DFT results

| crystal | space group | system | theory | remark | result |
|---|---|---|---|---|---|
| Hf$_3$ZrSn$_2$ | P-4m2, tetragonal | (001)-plane biaxial strain: -0.5% | PBEsol | without LO-TO splitting | highest optical phonon frequency at Γ 232 cm-1 |
| Nb$_5$C$_2$N$_3$ | P-6m2, hexagonal | - | OFR2 | - | N(E) within ~0.2 eV of E$_F$ 0.447 states/eV per atom |
| LiMnCl$_6$ | C2/m, monoclinic | at the lattice parameters of LiTcCl$_6$ | rVV10 | - | maximum local spin moment 2.705 μ_B |
| BaRu2BP | I4mm | - | OFR2 | - | heat of formation -0.7 eV atom⁻¹ |
| TaSi2C3 | P3m1 | +2% uniaxial strain along [0001] | PBEsol | - | min. optical phonon freq. at Γ (imag. as negative) 83.56 cm-1 |
| LiNbFeSn | F-43m, cubic | - | r2SCAN | - | cell volume per atom 14 A^3/atom |
| ScNi$_4$Au | F-43m, cubic | uniaxially strained by +2.4% along [111] | PET-MAD-S 1.6 (machine-learned potential) | - | strain energy E$_s$ 4.734 meV per atom; σ$_{uniaxial}$ (tensile > 0) 4.873 GPa |
| Sr2FeAgO6 | R-3 | - | HSE06 | - | N(E) within ~0.2 eV of E$_F$ 0.176 states/eV per atom; spin polarization P close to the Fermi level -8.48 %; maximum local spin moment 3.152 μ_B |